First-principles data

[r²SCAN with HSE06 band edges] Zr5Ge3/AlAs(001) Schottky junction (remark: this method failed its lab check): n-type Schottky barrier height = 0.75 eV, p-type Schottky barrier height = 1.25 eV
[r²SCAN+rVV10 with HSE06 band edges] film of tetragonal Mo2B(101) on rhombohedral MoS2(0001) (remark: this method failed a lab check: a barrier's change between two metals on one substrate): n-type Schottky barrier height = 0.52 eV, p-type Schottky barrier height = 0.89 eV
[r²SCAN+rVV10 with HSE06 band edges] monolayer WS2 on a Ta2Se electrode (remark: this method failed a lab check: a barrier's change between two contacts, against spectra): n-type Schottky barrier height = 0.238 eV, p-type Schottky barrier height = 1.828 eV
[r²SCAN] CaSi/InGaP2(001) Schottky junction: specific interface energy γ_i = -0.45 J m-2